When In3GaSe4 [Cm] (+3.6% uniaxial strain along [010]) is calculated with PBE+D3(BJ), the minimum optical phonon frequency ω_min at the Γ point (imaginary modes negative) is 40.15 cm-1.

When tetragonal Zr4CP4 [#139] (under biaxial strain of +1.5% in the (001) plane, other dimensions fixed) is calculated with SevenNet-0 (machine-learned potential), the minimum optical phonon frequency ω_min at the Γ point (imaginary modes negative) is 37.25 cm-1.

We ran PET-OMAD-S (machine-learned potential) on monoclinic Ga6AlSb2As5 [#8] and found that its minimum optical phonon frequency ω_min at the Γ point (imaginary modes negative) is 49.52 cm-1.

We ran GFN1-xTB (tight binding) on cubic GeSi7 [#215] ((001) in-plane biaxial strain of -2.4%) and found that its minimum optical phonon frequency ω_min at the Γ point (imaginary modes negative) is 90.46 cm-1.

When orthorhombic ZrPtSi [#62] (+3.6% shear deformation between [001] and [010]) is calculated with MACE-MPA-0 (machine-learned potential), the minimum optical phonon frequency ω_min at the Γ point (imaginary modes negative) is 81.98 cm-1.

We ran PBE+D4 on tetragonal AuCuBr2 [#115] and found that its minimum optical phonon frequency ω_min at the Γ point (imaginary modes negative) is -70.34 cm-1.

When rhombohedral GeSi5N8 [#166] (under biaxial strain of +1.5% in the (0001) plane, other dimensions fixed) is calculated with DFT-PBEsol, the minimum optical phonon frequency ω_min at the Γ point (imaginary modes negative) is 210.9 cm-1, the relative permittivity ε_r (electronic contribution, averaged over directions) is 5.671, the static refractive index n(0) averaged over directions is 2.381 and the linear birefringence (e-ray index minus o-ray index) is 0.004.

When rock-salt AgF (+1.2% axial strain in the [001] direction) is calculated with optB88-vdW (remark: doubtful), the minimum optical phonon frequency ω_min at the Γ point (imaginary modes negative) is 151.9 cm-1.

When RhCo2 [P-3m1] is calculated with DFT-PBE, the minimum optical phonon frequency ω_min at the Γ point (imaginary modes negative) is 103.5 cm-1.

We ran rev-vdW-DF2 on orthorhombic SSeI4 [#65] (under 1 GPa pressure) and found that its minimum optical phonon frequency ω_min at the Γ point (imaginary modes negative) is -164.3 cm-1.

We ran MACE-MPA-0+D3(BJ) (machine-learned potential) on rhombohedral NaNbS3 [#161] and found that its minimum optical phonon frequency ω_min at the Γ point (imaginary modes negative) is 55.61 cm-1.

When monoclinic Al8As5Sb3 [#8] is calculated with PET-OMat-S (machine-learned potential), the minimum optical phonon frequency ω_min at the Γ point (imaginary modes negative) is 51.50 cm-1.

We ran LDA+U on tetragonal GeZrO4 [#115] and found that its minimum optical phonon frequency ω_min at the Γ point (imaginary modes negative) is -97.80 cm-1.

When rhombohedral Co3Cu3Sn2 [#160] is calculated with MACE-MPA-0 (machine-learned potential), the minimum optical phonon frequency ω_min at the Γ point (imaginary modes negative) is 63.06 cm-1.

We ran DFT-PBE on rhombohedral AlGaN2 [#166] (fixed ScGaN2 cell) and found that its minimum optical phonon frequency ω_min at the Γ point (imaginary modes negative) is -85.19 cm-1.

We ran MACE-MPA-0 (machine-learned potential) on InGaAlP3 [Cm] and found that its minimum optical phonon frequency ω_min at the Γ point (imaginary modes negative) is 85.99 cm-1.

We ran PET-OMAD-S (machine-learned potential) on tetragonal LuHgAlC2 [#115] and found that its minimum optical phonon frequency ω_min at the Γ point (imaginary modes negative) is -137.3 cm-1.

We ran MACE-MPA-0 (machine-learned potential) on orthorhombic SnSiO4 [#18] and found that its minimum optical phonon frequency ω_min at the Γ point (imaginary modes negative) is 161.2 cm-1.

We ran PET-OMAD-S (machine-learned potential) on trigonal Cd2ZnSeTe2 [#156] ((0001) in-plane biaxial strain of +0.75%) and found that its minimum optical phonon frequency ω_min at the Γ point (imaginary modes negative) is 29.81 cm-1.

We ran SevenNet-l3i5 (machine-learned potential) on orthorhombic InGaAsN [#24] and found that its minimum optical phonon frequency ω_min at the Γ point (imaginary modes negative) is 69.20 cm-1.

We ran PET-OMat-S (machine-learned potential) on tetragonal Sr2ZrPbO6 [#123] and found that its minimum optical phonon frequency ω_min at the Γ point (imaginary modes negative) is -174.6 cm-1.

When tetragonal Cd2HgS3 [#119] is calculated with DFT-PBE, the minimum optical phonon frequency ω_min at the Γ point (imaginary modes negative) is 30.56 cm-1.

We ran r2SCAN+D4 on tetragonal In3P2As [#119] and found that its minimum optical phonon frequency ω_min at the Γ point (imaginary modes negative) is 56.82 cm-1.

When AgInTe2 [P-4m2] (at 0.5 GPa) is calculated with PET-MAD-S 1.6 (machine-learned potential), the minimum optical phonon frequency ω_min at the Γ point (imaginary modes negative) is 31.00 cm-1.

When Au2Ni3In2 [Cm] is calculated with MACE-MPA-0 (machine-learned potential), the minimum optical phonon frequency ω_min at the Γ point (imaginary modes negative) is 54.92 cm-1.

We ran SevenNet-0 (machine-learned potential) on rhombohedral PbSnZr2O6 [#160] and found that its minimum optical phonon frequency ω_min at the Γ point (imaginary modes negative) is 39.59 cm-1.

We ran DFT-r2SCAN on Ge3Si [P3m1] (-1.5% biaxial strain in the (0001) plane) and found that its minimum optical phonon frequency ω_min at the Γ point (imaginary modes negative) is 52.90 cm-1.

We ran DFT-PBE on epsilon-CoSi and found that its minimum optical phonon frequency ω_min at the Γ point (imaginary modes negative) is 188.0 cm-1.

When tetragonal Cs3Rb2Br2I3 [#139] is calculated with DFT-PBEsol, the minimum optical phonon frequency ω_min at the Γ point (imaginary modes negative) is 11.99 cm-1.

We ran DFT-PBEsol on cubic Cu4NH [#215] and found that its minimum optical phonon frequency ω_min at the Γ point (imaginary modes negative) is 59.77 cm-1.

We ran PET-OMAD-S (machine-learned potential) on ε-Fe (+3% axial strain along [11-20] at fixed cross-section) and found that its minimum optical phonon frequency ω_min at the Γ point (imaginary modes negative) is 240.8 cm-1.

We ran GFN1-xTB (tight binding) on ZrSi5C6 [P31m] and found that its minimum optical phonon frequency ω_min at the Γ point (imaginary modes negative) is 148.7 cm-1.